First-principles data

Formula  Symmetry  Case  Method  Mean nearest-neighbor distance d_NN(P) [Å]  Mean nearest-neighbor distance d_NN(As) [Å]
AsNbP  P2/c, No. 13  2 + 2 superlattice  r2SCAN  2.433  2.530